{"formula": "pristine W(110)", "case": "reaction HfCl4 → HfCl3* + Cl*, supercell area 1.13 nm², p_gas = 10 Pa", "xc": "transition-state theory on r2SCAN+rVV10", "remark": "this method missed its lab check on sticking probabilities; other bonds change too", "log10 of the backward rate constant (s⁻¹) at 250 °C": 12.2}